First-principles data

## LaNNi2O5 (space group I-42m)
r2SCAN+U results
volume: 14.0 Å³ per atom

## LiFe(O2)2 (space group P42/n), transition: Néel
r2SCAN+U fit to orders, Monte Carlo results
Néel temperature by the fit to orders: 232 K

## Mg2NiSn (space group P63/mmc)
r2SCAN results
magnetic moment: 0.00 μB per atom

## GaTi7 (space group Fm-3m)
r2SCAN results
volume: 16.9 Å³ per atom